r²SCAN+rVV10 gives the band of the O-H stretch of hydrogen-bonded OH bonded to Hf (one mode per cell) at the reacting site before the step O-H* + O-Hf(OH)3* → (O)2Hf(OH)2* + H2O (earlier: HfCl4 binds at O-H and loses Cl as HCl, then H2O replaces the grafted group's Cl with OH, releasing HCl (three times)) on amorphous SiO2 with a surface OH density of 4.1 nm⁻² (lateral cell size 1.5 nm²) (remark: one small patch, and a learned potential made the glass) an average bond length for the stretching mode of 0.963 Å, a longitudinal Cartesian force constant between the bonded atoms of 49.0 eV/Å² and a H···O H-bond distance of 2.13 Å.